Crystal & Case & Method & Remark & Thickness above which it is more stable than the rutile (P42/mnm) phase (at that phase's density) [nm] \\
\hline
free film of α-PbO2-type (Pbcn) TiO2 & bare, from bulk and surface energies alone & r2SCAN+rVV10 & this method missed its lab check; probably wrong, as the bulk phases come out in the wrong order & 7.6 \\